First-principles data

Compound; Space group; Functional; Remark; net spin moment [Bohr magnetons per atom]
Cs2 F6 He1 Si1; #71; r²SCAN0; -; 0.00
Mg3PtO5; C2/m; r2SCAN; -; 0.00
Ac1 O6 Sr1 Tc1 V1; #12; r2SCAN; -; 0.00
Al1 H1 O2; #24; PBE; -; 0.00
Ca1 N2 U1; #141; PBE; -; 0.47
O9 Ta7 V2; #5; PBE; -; 0.00
C1 Gd1 Os2 P1; #63; r2SCAN; -; 0.00
thortveitite-type Sc2Ge2O7; C2/m; PBE; -; 0.00
Gd2YO3Cl3; Pmmn; PBE; -; 0.00
Os3 Pa4 U1; #229; r2SCAN; -; 0.18
Ga2 Ho1; #191; r2SCAN; 4f moments left out; 0.00
Ga1 Ni3 Sc3 Si2; #189; r2SCAN; -; 0.00
La2 Mn1 O6 Pd1; #14; r²SCAN+U; -; 0.00
Bi3 Lu4; #220; PBEsol; -; 0.00
Cl2 H1 N1 Y2; #72; PBE; -; 0.00
Br6 Cs2 Ge1 Ni1; #164; r2SCAN; -; 0.00
LiMnPd2O4; Cccm; HSE06; -; 0.00
Ca1 O5 Ti2; #12; r2SCAN; -; 0.00
Br6 F6 Ge1 S2; #166; r²SCAN+D4; -; 0.00
Zn2P2S6; R-3; r²SCANh; -; 0.00
I3 La2; #12; r²SCAN+rVV10; -; 0.00
ScSb3F12; Cm; r²SCAN+D3; -; 0.00
Al1 H3 O3; #167; r²SCAN+rVV10; -; 0.00
ZnCo(SeO3)2; P21/c; r²SCAN+U; -; 0.00
La3 Sb1 Se2 Zr2; #123; PBE; -; 0.00
Na15U2P3; P-3m1; r2SCAN; the magnetic order is undecided; 0.23
K2CrO3; Cmc21; r2SCAN; the magnetic order is undecided; 0.33
CsAgPO4; Cmme; r2SCAN; -; 0.00
Ba2ZnAlSi2; Pmm2; r2SCAN; -; 0.12
Mn1 P4 Ru1 W2; #7; r2SCAN; -; 0.00
Ce2 F4 Se1; #166; r2SCAN; the magnetic order is undecided; 0.00
Ni2AlSi; Fm-3m; r2SCAN; -; 0.00